Computed values

Crystal & Space group & System & Functional & Work function φ [eV] \\
\hline
(1 1 0)-oriented V$_{4}$Co$_{5}$ surface & I4/mmm & slab thickness = 10.7 Å & r2SCAN & 4.67 \\